[HSE06] BaNiRhP₂ (I4̄m2): bulk modulus = 74 GPa
[HSE06] cobalt monoboride (Pnma), under +1.5% shear between [001] and [010] (remark: without LO-TO splitting): top zone-centre optical mode = 731 cm^-1